Calculated properties

| formula | symmetry | measured | functional | result |
|---|---|---|---|---|
| hexagonal perovskite Ba$_{5}$Nb$_{4}$O$_{15}$ | - | - | r2SCAN meta-GGA | ρ 6.24 g/cm3; ΔE vs. competing phases -42 meV per atom; cohesive energy E$_{c}$ 6.48 eV/atom |
| Tb2O2Se | P-3m1 | - | r2SCAN meta-GGA | ρ 8.13 g/cm3; ΔE vs. competing phases -102 meV per atom |
| rhombohedral NdAl₃B₄O₁₂ | - | density 4.15 g/cm³ (huntite, from lattice constants) | r2SCAN meta-GGA | ρ 4.16 g/cm3; ΔE vs. competing phases -12 meV per atom |
| Ni$_{4}$(PO$_{4}$)$_{3}$ | I$\bar{4}$2d | - | r2SCAN+U | ρ 4.45 g/cm3; ΔE vs. competing phases 42 meV per atom; density of states at the Fermi energy 0.36 per eV per atom |